Simulation summary

Calculations on GeSc2Te4 [I-4m2, #119] with r²SCAN+rVV10 (remark: doubtful) yield a hole conductivity effective mass (directional harmonic mean) of 0.409 m₀.
With mTASK, we obtain for GaAl4N5 [I4/m] a hole conductivity effective mass (directional harmonic mean) of 0.553 m₀.
Calculations on SbAs3Te6 [P21/m, #11] (+3.6% biaxial strain in the (001) plane, other dimensions held) with TM yield a hole conductivity effective mass (directional harmonic mean) of 0.621 m₀.
Calculations on BaSrLaTaO6 [Cm, #8] (-1.5% uniaxial strain along [001]) with r²SCAN (remark: doubtful) yield a hole conductivity effective mass (directional harmonic mean) of 3.404 m₀.
Calculations on Ca2AlNbO6 [Fm-3m, #225] with PBEsol (remark: doubtful: two programs disagree under PBEsol) yield a hole conductivity effective mass (directional harmonic mean) of 1.124 m₀.
Calculations on GeSe2 [P41212, #92] with PBEsol+D3(BJ) yield a hole conductivity effective mass (directional harmonic mean) of 0.654 m₀.
With r²SCAN, we obtain for cubic CaSiO3 perovskite [Pm-3m] (-2.25% biaxial strain in the (001) plane, other dimensions held) a hole conductivity effective mass (directional harmonic mean) of 0.878 m₀, an E_strained − E_unstrained of 18.33 meV/atom and an average in-plane stress (tensile positive) of -14.44 GPa.
Calculations on ordered Sn0.5Ge0.5O2 [Cmmm, #65] with TPSS yield a hole conductivity effective mass (directional harmonic mean) of 1.369 m₀.
With HLE16, we obtain for Tl3AgH4 [Imm2] (on the lattice of Cs3AgH4) a hole conductivity effective mass (directional harmonic mean) of 0.917 m₀.
With mBJ, we obtain for CSe2 [Pa-3, #205] (at 6 GPa) a hole conductivity effective mass (directional harmonic mean) of 0.696 m₀.
Calculations on AgAlTiSe4 [I-4, #82] (on the lattice of AgAlSnSe4) with SCAN+rVV10 yield a hole conductivity effective mass (directional harmonic mean) of 1.167 m₀.
Calculations on Ag3AsS4 [Pmn21, #31] (-1% biaxial strain in the (100) plane) with PBEsol (remark: doubtful: the gap is so narrow that the bands may be inverted) yield a hole conductivity effective mass (directional harmonic mean) of 0.185 m₀.
With r²SCAN, we obtain for Sr2TeSeV4O16 [C2/m, #12] (+0.5% uniaxial strain along [100]) (remark: doubtful) a hole conductivity effective mass (directional harmonic mean) of 2.604 m₀.
Calculations on CS14 [R-3m, #166] (+3% biaxial strain in the (0001) plane, other dimensions held) with r²SCAN+D3(BJ) yield a hole conductivity effective mass (directional harmonic mean) of 2.575 m₀, an E_strained − E_unstrained of 3.203 meV/atom and an average in-plane stress (tensile positive) of 0.597 GPa.
With r²SCAN+D3(BJ), we obtain for C16H20S2 [P-1, #2] (remark: doubtful) a hole conductivity effective mass (directional harmonic mean) of 3.170 m₀.
Calculations on Ca2ScTaO6 [P4/mmm, #123] with r²SCAN (remark: doubtful) yield a hole conductivity effective mass (directional harmonic mean) of 1.385 m₀.